| Crystal | Space group | Case | Method | Mean atomic volume [A^3/atom] |
|---|---|---|---|---|
| Sn3CdO4 | Amm2 | biaxially strained by +2% in the (001) plane | rVV10 | 18.8 |